Q: What does HSE06 give for a Zn vacancy with added H near the interface of amorphous HfO2 on amorphous InGaZn4O7 (2.2 Å into the amorphous InGaZn4O7 from interface 1) (remark: one site in one model; includes a wider rearrangement of the stack; the passivant doesn't stay bonded at the defect; its depth differs with its charge; not checked against measurements)?
A: The E_b(H) referenced to H interstitial 5.8 Å inside a-InGaZn4O7, bound > 0, E_F = E_C of a-InGaZn4O7 is 0.87 eV.